r2SCAN ΔSCF on r2SCAN+rVV10 geometries run on bare Mo(110), surface Mo atom (bonded to 10 Mo, and to Hf of the adsorbate; 0.1 Å below the adsorbate-free surface's top heavy atom) beside intact adsorbed Hf(OEt)4, coverage 0.65 per nm² (remark: its lab check passed, but had no case like this) finished: E_B(Mo 3d5/2) (E_F = 0, calibrated to one experimental line) = 227.37 eV, Mo 3d5/2 BE shift from the substrate signal = -0.53 eV, Mo 3d5/2 initial-state shift vs. the substrate line = -0.49 eV, final-state (screening) contribution to the Mo 3d5/2 binding energy shift from the substrate line = -0.04 eV